Computed values

r²SCAN on HSE06 geometries gives a phosphorus-for-oxygen substitution in ZnO (charge 0, spin 1/2, about C1 symmetry, nucleus: Zn with 3 O at 1.95 to 1.98 Å and 1 P at 2.29 Å, 2.29 Å from the atom with the most spin) a quadrupole coupling eQVzz/h of ⁶⁷Zn of 14.0 MHz and a net spin on the atom (in its Voronoi cell) of 0.051 electrons.